Computed values

## LuRbSe2 (11-20) in R-3m, slab thickness = 6.2 Å
HSE06@PBE results
computed direct band gap: 2.503 eV

## GeSiO4 in I41md
MACE-MPA-0+D3(BJ) (machine-learned potential) results
mean atomic volume: 8.7 Å^3/atom